crystal & space group & system & method & maximum n-type thermoelectric figure of merit at 600 K (κ$_L$ scaled from 300 K) \\
\hline
mercury sulfide & Pnma & temperature: 300 & derived from AMSET without the carriers' screening of phonons (r2SCAN's bands fitted to HSE06's, with spin-orbit coupling), and from the phonons' Boltzmann equation (r2SCAN+rVV10) & 0.8 \\
Ba$_2$GeP$_4$ & I$\bar{4}$2d & temperature: 300 & derived from AMSET without the carriers' screening of phonons (r2SCAN's bands fitted to HSE06's, with spin-orbit coupling), and from the phonons' Boltzmann equation (r2SCAN) & 0.48 \\
MgAgLuTe$_3$ & R3m & temperature: 300 & derived from AMSET without the carriers' screening of phonons (r2SCAN's bands fitted to HSE06's, with spin-orbit coupling), and from the phonons' Boltzmann equation (r2SCAN) & 1.35 \\
CuBiSe$_2$ & Pnma & temperature: 300 & derived from AMSET without the carriers' screening of phonons (r2SCAN's bands fitted to HSE06's, with spin-orbit coupling), and from the phonons' Boltzmann equation (r2SCAN+rVV10) & 1.04 \\
InRbAs$_4$ & C2 & temperature: 300 & derived from AMSET without the carriers' screening of phonons (r2SCAN's bands fitted to HSE06's, with spin-orbit coupling), and from the phonons' Boltzmann equation (r2SCAN+rVV10) & 0.92 \\
MgCu$_2$O$_4$ & I4$_1$/amd & - & derived from AMSET without the carriers' screening of phonons (r2SCAN's bands fitted to HSE06's, with spin-orbit coupling), and from the phonons' Boltzmann equation (r2SCAN+U) & 0.070 \\
HgAs$_2$ & P4$_1$2$_1$2 & temperature: 300 & derived from AMSET without the carriers' screening of phonons (r2SCAN's bands fitted to HSE06's, with spin-orbit coupling), and from the phonons' Boltzmann equation (r2SCAN) & 1.42 \\
Au$_2$SbAsTe$_2$ & Cc & temperature: 300 & derived from AMSET without the carriers' screening of phonons (r2SCAN's bands fitted to HSE06's, with spin-orbit coupling), and from the phonons' Boltzmann equation (r2SCAN+rVV10) & 2.33 \\
InTl$_3$Te$_4$ & I$\bar{4}$2m & temperature: 600, bands: hse06, carriers: electrons, doping: 19 & derived from AMSET without the carriers' screening of phonons (r2SCAN's bands fitted to HSE06's, with spin-orbit coupling), and from the phonons' Boltzmann equation (r2SCAN+rVV10) & 1.64 \\
emplectite (CuBiS$_2$) & - & temperature: 300 & derived from AMSET without the carriers' screening of phonons (r2SCAN's bands fitted to HSE06's, with spin-orbit coupling), and from the phonons' Boltzmann equation (r2SCAN+rVV10) & 0.58 \\
Ta$_2$Au$_3$Cu$_3$Te$_8$ & R3m & temperature: 300 & derived from AMSET without the carriers' screening of phonons (r2SCAN's bands fitted to HSE06's, with spin-orbit coupling), and from the phonons' Boltzmann equation (r2SCAN) & 0.86 \\
Ga$_3$Hg$_2$Cu$_3$Ge$_4$Te$_{16}$ & P$\bar{4}$ & temperature: 300 & derived from AMSET without the carriers' screening of phonons (r2SCAN's bands fitted to HSE06's, with spin-orbit coupling), and from the phonons' Boltzmann equation (r2SCAN) & 0.92 \\